LaCoSn (P4/nmm); r²SCAN (remark: doubtful; without LO-TO splitting); ω_max(Γ) 182 1/cm
ZrTiV3Pt (R3m, no. 160); PET-OMat-S (machine-learned potential) (remark: without LO-TO splitting); ω_max(Γ) 340 1/cm
NiPt5Zn4 (P4/mmm, no. 123); rVV10 (remark: without LO-TO splitting); ω_max(Γ) 219 1/cm
CsSrP (P4/nmm, no. 129); MACE-MPA-0 (machine-learned potential) (remark: without LO-TO splitting); ω_max(Γ) 203 1/cm